Calculations on monoclinic O₄TiW (space group P2₁/c, monoclinic) with r2SCAN+rVV10 yield a formation energy of -2.74 eV/atom.